{"formula": "Mg2CdSc6Zn3", "sg": "Cmmm", "xc": "rVV10", "remark": "doubtful: it includes the strain energy of another functional's geometry", "formation energy [eV atom⁻¹]": -0.25}
{"formula": "GaAl2P2As", "sg": "P3m1", "xc": "GFN1-xTB (tight binding)", "V/N [Å³ per atom]": 21.9}